Simulation summary

| crystal | space group | case | theory | result |
|---|---|---|---|---|
| CoNi5Al2 | I4/mmm | - | DFT (r2SCAN) | largest atomic moment 1.68 μB; magnetisation 0.39 T; size of the spin polarisation at Fermi level 69 %; lead of parallel spins over the best other order 81 meV per magnetic atom |
| monoclinic NiPb15S32 | C2 | (20-1) face, spin polarization neglected | DFT (r2SCAN) | surface energy 0.33 J/m2 |
| trigonal MnNi5O6 | P-3m1 | - | r2SCAN+U | net moment 0.00 μB/atom |
| triclinic Ga8O27STi8 | P1 | - | hybrid DFT (HSE06) | theoretical band gap with spin-orbit coupling 3.66 eV; density 4.44 g/cm³; energy above competing phases 80 meV/atom |
| Hf2O(PO4)2 | Cmce | - | DFT (r2SCAN) | theoretical band gap 5.55 eV |
| HfTi2C3 | P-3m1 | - | DFT (r2SCAN) | volume 10.9 Å³/atom |
| rhombohedral Hf4N3P2 | R-3m | - | DFT (r2SCAN) | volume 13.8 Å³/atom |
| trigonal Al6O24Pb2Si6Sn | P-3 | - | DFT (r2SCAN) | energy of formation -2.87 eV/atom |
| rhombohedral As6CaLa4NaPt6 | R-3 | - | DFT (PBEsol) | energy of formation -1.10 eV/atom |
| monoclinic Ag16Hg6NaO32Si8Tc | C2 | - | DFT (r2SCAN) | energy of formation -1.29 eV/atom |
| tetragonal lutetium oxyfluoride | P4/nmm | interstitial Na atom (Na_i) | the study of a defect (r2SCAN, against HSE06's band edges, with one trapped carrier's self-interaction removed) | defect's formation energy in mid-gap, under the growth that favours it 0.82 eV; mid-gap cost of interstitial Na from its element 0.82 eV |
| tetragonal CaSnTe2 | P4/mmm | (110) face | r2SCAN+rVV10 | surface energy 0.41 J/m2 |